DFT results

## aminated monoclinic HfO2(001) slab with 3.8 NH2 and 3.8 OH per nm², both in bridge sites, O atom (bonded to 2 H, and to Hf of the surface; donating an H bond to O) of intact adsorbed H2O, coverage 0.95 per nm²
r2SCAN ΔSCF on r2SCAN+rVV10 geometries results
remark: its lab check passed, but had no case like this; the surface is metastable, as it has a lower form; at best metastable, as a reacted form is lower
EB(O 1s) (adsorbate-free surface E_vac = 0, calibrated to one experimental line): 538.63 eV
binding energy offset of the oxygen 1s photoemission peak from the substrate's own peak: 3.92 eV
initial-state O 1s chemical shift referenced to the substrate signal: 1.96 eV
final-state term of ΔEB(O 1s) relative to the substrate peak: 1.96 eV

## α-cristobalite SiO2 (101) with silanol number αOH = 4.9 nm⁻² (single silanols), surface O atom (bonded to H and Si, and to Zr of the adsorbate; donating an H bond to O; 0.1 Å above the adsorbate-free surface's top heavy atom) beside the adsorbed product of the step O-Zr(NMe2)3* + O3 → O-Zr(NMe2)2(NMeCH2-OOOH)* (earlier: Zr(NMe2)4 binds at O-H and loses NMe2 as HNMe2), coverage 0.61 per nm²
HSE06 ΔSCF on r2SCAN+rVV10 geometries results
remark: its lab check passed, but had no case like this; the product may have lower forms
EB(O 1s) (adsorbate-free surface E_vac = 0, calibrated to one experimental line): 538.53 eV
binding energy offset of the oxygen 1s photoemission peak from the substrate's own peak: 0.58 eV

## hydroxyl-covered (0001) face of alpha-Al2O3 bearing 15.3 bridged OH groups per square nanometre, surface O atom (bonded to H and 2 Al, and to In of the adsorbate; donating 2 H bonds to O; level with the adsorbate-free surface's top heavy atom; one of 3 alike) beside intact adsorbed InI3, coverage 0.73 per nm²
r2SCAN ΔSCF on r2SCAN+rVV10 geometries results
remark: its lab check passed, but had no case like this
EB(O 1s) (adsorbate-free surface E_vac = 0, calibrated to one experimental line): 535.81 eV
binding energy offset of the oxygen 1s photoemission peak from the substrate's own peak: 1.57 eV
initial-state O 1s chemical shift referenced to the substrate signal: 1.29 eV
final-state term of ΔEB(O 1s) relative to the substrate peak: 0.28 eV

## (0001) face of hexagonal-phase La2O3 after hydroxylation, with OH at an areal density of 10.0 nm⁻², surface O atom (bonded to H and 2 La, and to Ti of the adsorbate; level with the adsorbate-free surface's top heavy atom; one of 2 alike) beside the adsorbed product of the step O-H* + TiCl4 → O-TiCl3* + HCl, coverage 0.83 per nm²
PBEsol ΔSCF on r2SCAN+rVV10 geometries results
remark: its lab check passed, but had no case like this; one of several forms of this termination; the surface is metastable, as it has a lower form; the product may have lower forms; a little less sure, as it converged slowly
EB(O 1s) (adsorbate-free surface E_vac = 0, calibrated to one experimental line): 534.71 eV

## amorphous Ta2O5 with 4.7 OH per nm², O atom (in C6H17HfN2O; bonded to H and Hf; accepting 2 H bonds from O) of the adsorbed product of the step O-Hf(NEtMe)3* + H2O → O-Hf(NEtMe)2(OH)* + HNEtMe (earlier: Hf(NEtMe)4 binds at O-H and loses NEtMe as HNEtMe), coverage 0.79 per nm²
HSE06 ΔSCF on r2SCAN+rVV10 geometries results
remark: its lab check passed, but had no case like this; one small patch, and a learned potential made the glass; the surface is metastable, as it has a lower form; the product may have lower forms
EB(O 1s) (adsorbate-free surface E_vac = 0, calibrated to one experimental line): 536.14 eV
binding energy offset of the oxygen 1s photoemission peak from the substrate's own peak: 0.83 eV

## hydroxylated hexagonal (wurtzite) ZnO(10-10) with terminal OH at 3.0, bridging OH at 3.0 and H2O at 3.0 per nm², surface O atom (bonded to Zn, and to Si of the adsorbate; accepting 2 H bonds from O; 0.1 Å above the adsorbate-free surface's top heavy atom) beside the adsorbed product of the step O-H* + Si2Cl6 → O-Si(SiCl3)Cl2* + HCl (SiCl3 = trichlorosilyl), coverage 0.75 per nm²
r2SCAN ΔSCF on r2SCAN+rVV10 geometries results
remark: its lab check passed, but had no case like this; the product may have lower forms
EB(O 1s) (adsorbate-free surface E_vac = 0, calibrated to one experimental line): 535.70 eV
binding energy offset of the oxygen 1s photoemission peak from the substrate's own peak: 0.74 eV
initial-state O 1s chemical shift referenced to the substrate signal: -0.01 eV
final-state term of ΔEB(O 1s) relative to the substrate peak: 0.75 eV

## hydroxylated (-111) face of monoclinic-phase ZrO2 bearing 4.5 bridging OH groups per square nanometer, surface O atom (bonded to H and Zr, and to Si of the adsorbate; 0.9 Å above the adsorbate-free surface's top heavy atom) beside intact adsorbed SiCl4, coverage 0.75 per nm²
HSE06 ΔSCF on r2SCAN+rVV10 geometries results
remark: its lab check passed, but had no case like this; partly dissociated, with a bond stretched by over 18%; a bond of the surface opens
EB(O 1s) (adsorbate-free surface E_vac = 0, calibrated to one experimental line): 537.27 eV
binding energy offset of the oxygen 1s photoemission peak from the substrate's own peak: 2.64 eV

## hydroxylated anatase TiO2(001) at a terminal OH coverage of 4.7 nm⁻², surface O atom (bonded to H and Ti, and to Ti of the adsorbate; donating an H bond to O; 0.1 Å above the adsorbate-free surface's top heavy atom) beside the adsorbed product of the step O-TiI3* + H2O → O-TiI2(OH)* + HI (earlier: TiI4 binds at O-H and loses I as HI), coverage 0.78 per nm²
PBEsol ΔSCF on r2SCAN+rVV10 geometries results
remark: its lab check passed, but had no case like this; the real surface's full reconstruction is left out; the product may have lower forms
EB(O 1s) (adsorbate-free surface E_vac = 0, calibrated to one experimental line): 536.46 eV
binding energy offset of the oxygen 1s photoemission peak from the substrate's own peak: 0.77 eV

## adsorbate-free Co(0001), O atom (bonded to C, and to 2 Co of the surface) of intact adsorbed tricarbonyl(1,3-cyclohexadiene)ruthenium, coverage 1.19 per nm²
RPBE ΔSCF on r2SCAN+rVV10 geometries results
remark: its lab check passed, but had no case like this
O 1s core-level binding energy (CLBE, Fermi-level reference, aligned to one measured peak): 531.48 eV

## bare Si(111), with adatoms and rest atoms (2×2), O atom (bonded to C, and to Si of the surface; accepting an H bond from O) of intact adsorbed acetylacetone (enol), coverage 0.65 per nm²
r2SCAN ΔSCF on r2SCAN+rVV10 geometries results
remark: the real surface's full reconstruction is left out; at best metastable, as a reacted form is lower
EB(O 1s) (adsorbate-free surface E_vac = 0, calibrated to one experimental line): 536.75 eV

## pristine GaAs (110) facet, O atom (in OH; bonded to H, and to Ga of the surface) of the adsorbed product of the step H2O → OH* + H* (H2O dissociates at a bond to H), coverage 0.74 per nm²
HSE06 ΔSCF on r2SCAN+rVV10 geometries results
remark: its lab check passed, but had no case like this; the product may have lower forms
EB(O 1s) (adsorbate-free surface E_vac = 0, calibrated to one experimental line): 535.06 eV

## pristine In0.5Ga0.5As (110) facet, O atom (bonded to O, and to As of the surface) of intact adsorbed O3, coverage 0.69 per nm²
HSE06 ΔSCF on r2SCAN+rVV10 geometries results
remark: its lab check passed, but had no case like this; the alloy is an ordered stand-in; at best metastable, as a reacted form is lower; less sure, as electrons probably drifted into a level that the hole pulls down
EB(O 1s) (adsorbate-free surface E_vac = 0, calibrated to one experimental line): 536.68 eV